{"formula": "MoCl5(ads) on hex. MoSi2(10-11) (Si-term.)", "xc": "detailed balance with unit sticking on rev-vdW-DF2", "remark": "this method missed its lab check on binding energies; the surface itself rearranges", "log₁₀ of the desorption rate coefficient in s⁻¹ at 200 °C": -12.7, "log₁₀ of the desorption rate coefficient in s⁻¹ at 300 °C": -7.2, "log₁₀ of the desorption rate coefficient in s⁻¹ at 400 °C": -3.4}
{"formula": "clean Cu(111)", "case": "reaction MoCl5 → MoCl4* + Cl* (dissociative adsorption), surface cell area 0.88 nm²", "xc": "r²SCAN+rVV10", "ZPE correction to the activation barrier, relative to the adsorbed state [eV]": -0.01, "ZPE(TS) − ZPE(separated reactants) [eV]": -0.01, "ΔE_ZPE of adsorption, prior to reaction [eV]": 0.00, "difference in zero-point energy between the product and the separated reactants (product minus reactants) [eV]": 0.00}
{"formula": "amorphous 3:2:1 indium-gallium-zinc oxide", "case": "O atom (bonded to 2 In and 2 Ga; 2.64 Å from the defect) at interstitial H (charge -1; as a hydroxyl; nearest metals Zn at 2.3 Å, Ga at 2.5 Å, In at 2.7 Å, In at 2.7 Å and In at 2.7 Å)", "xc": "r2SCAN", "remark": "such values missed their lab check; a learned potential made the glass; it may ionize in a larger cell; metals trap two of the electrons, and in HSE06 such forms are almost never as stable as charge +1; includes a lasting rearrangement of the glass; the sign means little, as η is near 1", "electric quadrupole coupling constant C_Q of the O-17 nucleus [MHz]": 2.76, "ηQ": 0.99}
{"formula": "amorphous ternary oxide containing gallium and zinc in a mole ratio of 2 to 1", "case": "O atom (bonded to 2 Ga and 1 Zn; 3.31 Å from the defect) at interstitial H (charge -1; as a hydroxyl; nearest metals Ga at 2.4 Å, Zn at 2.4 Å, Ga at 2.7 Å, Ga at 2.9 Å and Ga at 2.9 Å)", "xc": "r2SCAN", "remark": "not checked against measurements; a learned potential made the glass; metals trap two of the electrons, and in HSE06 such forms are almost never as stable as charge +1; includes a lasting rearrangement of the glass; without the cell's charged background, about 0.2 eV higher per unit of positive charge; with the core hole its sign may differ", "O 1s binding energy shift in the initial-state approximation, relative to the O mean in the pristine film [eV]": 0.46, "initial-state ΔBE(O 1s) vs. the same atom without the defect [eV]": 0.15}
{"formula": "alpha-Al2O3", "sg": "#167", "case": "Hf_Al–V_Al pair, at the global minimum of its migration energy profile", "xc": "HSE06", "remark": "not checked against measurements", "min eig(Pij), elastic dipole tensor, q = -2, EF − E_VBM = 0 (positive for expansion) [eV]": 16.9, "intermediate principal value of the elastic dipole tensor (positive = expansive) for charge state -2, Fermi level at the VBM [eV]": 20.9, "largest elastic dipole eigenvalue at charge -2, Fermi energy at the valence-band maximum (positive if the lattice expands) [eV]": 31.2}
{"formula": "an O vacancy with added H near the interface of amorphous SiO2 on amorphous InGaZnO4", "case": "6.4 Å into the amorphous InGaZnO4 from interface 1", "xc": "r2SCAN", "remark": "one site in one model; shallow levels aren't counted; the passivant doesn't stay bonded at the defect; includes a wider rearrangement of the stack", "stable charge state q for any EF in the a-InGaZnO4 gap [e]": 3}
{"formula": "Ga2O3 with an amorphous structure", "case": "O atom (bonded to 3 Ga at 1.85 to 1.96 Å), undefected host, quenched structure no. 1", "xc": "LAK on r²SCAN geometries", "remark": "such values missed their lab check; a learned potential made the glass", "electric quadrupole coupling constant C_Q of the O-17 nucleus [MHz]": 5.54}
{"formula": "amorphous ternary oxide containing indium and gallium in a mole ratio of 1 to 1", "case": "Ga atom (bonded to 4 O; 2.70 Å from the defect) at interstitial H (charge -1; as H on metal; nearest metals Ga at 1.7 Å, In at 2.0 Å, Ga at 2.7 Å, In at 3.3 Å and In at 3.3 Å)", "xc": "HSE06 on r²SCAN geometries", "remark": "such values missed their lab check; a learned potential made the glass; usually not the lowest form at this charge; the sign means little, as η is near 1", "C_Q(⁷¹Ga) [MHz]": 22.8}
{"formula": "gas-phase reaction Al(CH3CH(CH2)CH3)2(hfac) → Al(CH3CH(CH2)CH3)(CH3CHCH2)(hfac) + CH3", "case": "hfac: hexafluoroacetylacetonate", "xc": "a collision-limit estimate on PBE0-D3(BJ) with Lindemann falloff", "remark": "not checked against measurements", "log10 of an upper bound on the rate constant in s⁻¹ at 300 °C, in 100 Pa of N2": -4.3}
{"formula": "diamond cubic Si", "sg": "Fd-3m", "case": "C on Si's site next to interstitial C, in its lowest form at each charge", "xc": "DD-r²SCAN", "V_rel (q = -1, EF = VBM) [Å^3]": -8.8, "V_rel (q = -1, EF = CBM) [Å^3]": -6.1, "lowest (most negative or least positive) strain derivative of the formation energy among defect orientations, (001) biaxial tension, charge state -1, Fermi level at the valence band maximum [meV/%]": -36, "biaxial strain coefficient of the defect formation energy ((001) plane, tensile positive), highest value over all orientations, charge state -1, Fermi energy at the valence-band edge [meV/%]": 279, "lowest slope of formation energy vs. tensile strain among defect orientations, uniaxial stress along [110], charge -1, Fermi level at the valence band maximum [meV/%]": -17, "formation energy change per unit tensile strain under [110] uniaxial stress, highest value over orientations, q = -1, EF at the valence band maximum [meV/%]": 132}
{"formula": "cubic In2O3", "case": "O_i center, spin state with total moment 1 μB for defect charge +1 and 0 μB for defect charge 0", "xc": "HISS", "remark": "such barriers missed their lab check, and real ones can be far lower", "classical e⁻ capture barrier (CCD curve crossing, q_initial = +1) [eV]": 0.02, "non-radiative electron-capture barrier by Marcus theory, starting from charge state +1 [eV]": 0.05}
{"formula": "monoclinic HfO2", "sg": "P21/c", "case": "Al on Hf's site next to Al on Hf's site, charge -2", "xc": "r2SCAN", "QTAIM charge of a single O atom 1.2 Å away from the defect centre [e]": -1.43, "QTAIM charge of a single O atom 2.0 Å away from the defect centre [e]": -1.39, "QTAIM charge of a single O atom 2.1 Å away from the defect centre [e]": -1.39, "QTAIM charge of a single O atom 2.3 Å away from the defect centre [e]": -1.37, "QTAIM charge of a single O atom 2.7 Å away from the defect centre [e]": -1.45, "QTAIM charge of a single Hf atom 2.8 Å away from the defect centre [e]": 2.63}
{"formula": "gaseous CoCp(CO)(PH3)", "case": "name: carbonyl(cyclopentadienyl)(phosphine)cobalt", "xc": "ωB97M-V without VV10//ωB97X-D3(BJ)", "permanent electric dipole moment [D]": 2.31}
{"formula": "amorphous organosilicate dielectric (SiCOH) averaging 0.67 methyl groups per silicon atom (simulated as Si27C18O45H54)", "case": "reaction Si-O + HCl → Si-Cl + H-O of one molecule with one Si-O bond, pre-reaction complex at a representative 1.62 Å Si–O bond, attacked Si coordinated by 4 O, leaving O by 2 Si at 145° to that bond", "xc": "r²SCAN+rVV10", "remark": "the glass is a bond-switching model", "Bader charge on Si at the site of attack [e]": 3.27, "partial charge (Bader) on the leaving O [e]": -1.64, "AIM charge on the chlorine atom from the reactant molecule [e]": -0.37, "atoms-in-molecules (AIM) net charge of the transferred hydrogen [e]": 0.36}
{"formula": "vacuum-separated ZrO2 (001) slab containing 6 cation planes and constructed from the tetragonal structure (space group P42/nmc)", "case": "hkl in the 3.6 × 3.6 × 5.2 Å cell setting, 1 HF/26 Å² adsorbed on each face", "xc": "one-shot HSE06 on r²SCAN+rVV10 orbitals and geometries", "remark": "not checked against measurements; the film left that phase as it relaxed, and what it became depends on the search; sensitive to the arrangement of H; the k-mesh can miss a band edge", "IP (average of both sides) [eV]": 8.74, "electron affinity E_vac − EC (avg. of both sides) [eV]": 3.04, "calculated bandgap (counting any surface states) [eV]": 5.71}
{"formula": "gas-phase reaction Ti(OtBu)4 + NH3 → Ti(NH2)(OtBu)3 + tBuOH", "xc": "transition-state theory on ωB97M-V//PBE0-D3(BJ)", "remark": "not checked against measurements; the saddle lies below the separated products; the barrier from the reactants' complex may be much higher", "log10(k_obs/s⁻¹) under pseudo-first-order conditions, 100 Pa co-reactant, 200 °C": -6.3, "log10(k_obs/s⁻¹) under pseudo-first-order conditions, 100 Pa co-reactant, 300 °C": -4.9, "log10(k_obs/s⁻¹) under pseudo-first-order conditions, 100 Pa co-reactant, 400 °C": -3.9}
{"formula": "Ge wet-etch step modeled by Ge-Ge cleavage of the GeH2(OH)-GeH3 cluster with HF in water", "case": "1 M etchant, 3 more waters treated explicitly, associative channel", "xc": "LC-ωPBE-D3(BJ)/SMD//B3LYP-D4", "remark": "this method missed its lab check; in ωB97M-V/SMD it lies below a neighboring minimum, so is no barrier from that side", "Gibbs energy ΔG of transition state 3 (involving 2 hydrogen transfers) at 25 °C referenced to the reactants at infinite separation [kJ mol⁻¹]": 150.3}
{"formula": "dissociative electron attachment to gas-phase SbO2F yielding SbOF⁻ + O", "xc": "B2GP-PLYP-D3(BJ)//ωB97X-D3(BJ)", "remark": "not checked against measurements", "thermochemical reaction threshold ΔE(0 K) [eV]": 0.46}
{"formula": "the gas-phase reaction Ga(OEt)3 + NH3 → Ga(NH2)(OEt)2 + EtOH", "xc": "CCSD(T)//PBE0-D3(BJ)", "remark": "not checked against measurements; the saddle lies below the separated products; the reactants first form a complex; the barrier from the reactants' complex may be much higher", "apparent enthalpy barrier of the single step at 298 K, relative to infinitely separated reactants [kJ mol⁻¹]": -22.7}
{"formula": "amorphous ternary oxide containing indium and zinc in a mole ratio of 1 to 3", "case": "H atom (of a hydroxyl; nearest O at 0.995 and 1.72 Å; its O has Zn at 1.99 Å (which has 4 O), Zn at 2.01 Å (4 O), Zn at 2.02 Å (4 O)) at interstitial H (charge +1; as a hydroxyl; nearest metals Zn at 2.5 Å, Zn at 2.5 Å, Zn at 2.5 Å, Zn at 2.6 Å and Zn at 2.7 Å)", "xc": "r2SCAN", "remark": "such values missed their lab check, which had only other elements; a learned potential made the glass", "NQCC C_Q for ²H [MHz]": 0.208, "ηQ": 0.02}
{"formula": "GaN(0001), with three Cl for every four top Ga atoms", "case": "etch step *GaCl + *N + HF(g) + H2O(g) → *GaCl-F + *N-H + H2O(g) (HF splitting its H-F bond over GaCl and N, with H2O as the proton's relay), at a site where one N atom starts bonded to Ga at 1.93, Ga at 1.94, Ga at 1.95, Ga at 1.98 Å, 1.05 nm² cell", "xc": "RPBE//r²SCAN+rVV10", "remark": "not checked against measurements; other bonds change too; the polar slab has an unscreened field", "E_coads of both molecules before reaction (negative if bound) [eV]": 0.19}
{"formula": "clean Mo(110)", "case": "ordered monolayer of the phosphonic acid C6H7O3P (R-PO(OH)2 → RPO3* + H2, R = phenyl), 2-molecule cell, 4.09 molecules/nm²", "xc": "BEEF-vdW on rev-vdW-DF2 geometries", "remark": "not checked against measurements", "reaction energy per molecule relative to the uncoated surface and gas-phase molecules (negative = favorable) [eV]": -3.17, "bare-surface work function Φ0 [eV]": 4.80}
{"formula": "YRe2", "sg": "P63/mmc", "case": "r2SCAN structure", "xc": "PBEsol + Boltzmann transport with a constant mean free path", "remark": "not checked against measurements", "transverse orbital magnetoresistance ratio averaged over three axes for field times mean free path of 100 T nm [%]": 2.3, "transverse orbital magnetoresistance ratio averaged over three axes for field times mean free path of 1000 T nm [%]": 55, "orbital contribution to the longitudinal magnetoresistance at Bλ = 100 T nm, averaged over x, y and z [%]": 0.81, "orbital contribution to the longitudinal magnetoresistance at Bλ = 1000 T nm, averaged over x, y and z [%]": 9.9}
{"formula": "solid Mo(iPr-amd)(C5Me5)(CO)2", "case": "crystalline molecular solid, Pnma symmetry, primitive-cell Z = 4", "xc": "r²SCAN-D4//rev-vdW-DF2", "remark": "the same calculation in rev-vdW-DF2 missed its lab check on differences between like compounds", "vibrationless sublimation energy Δ_subE at 0 K [kJ mol⁻¹]": 113.5, "estimated sublimation enthalpy ΔH_sub at 298 K (static ΔE_sub − 2RT) [kJ mol⁻¹]": 108.6, "D4 contribution to ΔE_sub (static) [kJ mol⁻¹]": 75.7}